Computed values

Crystal & Symmetry & System & Theory & Result \\
\hline
SrO$_{4}$ (strontium superoxide) & P2/m & - & r2SCAN+D3(BJ) & minimum optical phonon frequency ω$_{min}$ at the Γ point (imaginary modes negative) -97.14 cm-1 \\
Cd3Zn5O8 & P3m1 & - & DFT (r2SCAN) & minimum optical phonon frequency ω$_{min}$ at the Γ point (imaginary modes negative) 23.22 cm-1; directionally averaged lattice thermal conductivity κ$_{L}$ at 300 K 9.135 W m-1 K-1; lattice thermal conductivity κ$_{⊥}$ (normal to c) at 300 K 11.35 W m-1 K-1; c-axis phonon thermal conductivity κ$_{ph}$ at T = 300 K 4.701 W m-1 K-1; isotropic average of the lattice thermal conductivity tensor at 300 K in the absence of isotopic disorder 9.549 W m-1 K-1 \\
Ga$_{2}$Al$_{2}$TeS$_{3}$Se$_{2}$ & P1 & - & DFT (r2SCAN) & minimum optical phonon frequency ω$_{min}$ at the Γ point (imaginary modes negative) 61.77 cm-1 \\
InGa$_{2}$N$_{2}$As & Imm2 & - & hybrid DFT (HSE06) & minimum optical phonon frequency ω$_{min}$ at the Γ point (imaginary modes negative) 71.97 cm-1 \\
tantalum tungsten vanadium phosphide (TaWV$_{2}$P$_{4}$) & Fmm2 & - & DFT (PBEsol) & minimum optical phonon frequency ω$_{min}$ at the Γ point (imaginary modes negative) 134.5 cm-1; λ$_{ep}$ 0.216; electron mean free path at 300 K 9.260 nm \\
Cs$_{4}$TeSe & P4/mmm & - & DFT (r2SCAN) & minimum optical phonon frequency ω$_{min}$ at the Γ point (imaginary modes negative) 36.86 cm-1 \\
Ag2CdI4 & I-42m & - & vdW-DF-cx & minimum optical phonon frequency ω$_{min}$ at the Γ point (imaginary modes negative) 25.09 cm-1 \\
silver mercury tin sulfide (Ag$_{2}$HgSnS$_{4}$) & I$\bar{4}$2m & - & DFT (PBEsol) & minimum optical phonon frequency ω$_{min}$ at the Γ point (imaginary modes negative) 27.06 cm-1 \\
Ag$_{2}$SnSTe$_{2}$ & Cmc2$_{1}$ & - & DFT (r2SCAN) & minimum optical phonon frequency ω$_{min}$ at the Γ point (imaginary modes negative) 24.30 cm-1; directionally averaged lattice thermal conductivity κ$_{L}$ at 300 K 0.713 W m-1 K-1; isotropic average of the lattice thermal conductivity tensor at 300 K in the absence of isotopic disorder 0.716 W m-1 K-1 \\
TiV$_{4}$W intermetallic & F$\bar{4}$3m & +2% biaxial strain in the (001) plane & SevenNet-l3i5 (machine-learned potential) & minimum optical phonon frequency ω$_{min}$ at the Γ point (imaginary modes negative) 96.51 cm-1 \\
Sc$_{2}$B$_{2}$AlN$_{5}$ & R3m & - & MACE-MPA-0 (machine-learned potential) & minimum optical phonon frequency ω$_{min}$ at the Γ point (imaginary modes negative) -295.8 cm-1 \\
wurtzite InP & P63mc & - & hybrid DFT (HSE06) & minimum optical phonon frequency ω$_{min}$ at the Γ point (imaginary modes negative) 55.94 cm-1 \\
MgCu4Tl & F-43m & - & DFT (r2SCAN) & minimum optical phonon frequency ω$_{min}$ at the Γ point (imaginary modes negative) 92.79 cm-1 \\
InGa3P2Sb2 & P3m1 & on the lattice of InAl3P2Sb2 & DFT (r2SCAN) & minimum optical phonon frequency ω$_{min}$ at the Γ point (imaginary modes negative) 40.45 cm-1 \\
Ta$_{2}$NiIrPt$_{2}$Zn$_{2}$ & C222 & -1.6% biaxial strain in the (001) plane & DFT (PBEsol) & minimum optical phonon frequency ω$_{min}$ at the Γ point (imaginary modes negative) 74.06 cm-1 \\
barium thallium tantalum oxide (Ba$_{2}$TlTaO$_{6}$) & Fm$\bar{3}$m & +1.6% uniaxial strain along [001] & hybrid DFT (HSE06) & minimum optical phonon frequency ω$_{min}$ at the Γ point (imaginary modes negative) -97.26 cm-1 \\